{"compound": "Li9Sr2Cu2N5 (lithium strontium copper nitride)", "space_group": "Cmmm", "system": "temperature: 300", "method": "Boltzmann equation in r2SCAN", "lattice thermal conductivity (κxx + κyy + κzz)/3 at 300 K (r2SCAN, BTE) [W/mK]": 6.55, "mean relative phonon linewidth at 300 K (r2SCAN) [%]": 2.8, "ratio of coherence conductivity κc to total lattice thermal conductivity κL at 300 K (BTE with the r2SCAN functional) [%]": 7}
{"compound": "YNb3S6 (yttrium niobium sulfide)", "space_group": "R32", "system": "temperature: 300", "method": "Boltzmann equation in r2SCAN", "lattice thermal conductivity (κxx + κyy + κzz)/3 at 300 K (r2SCAN, BTE) [W/mK]": 12.18}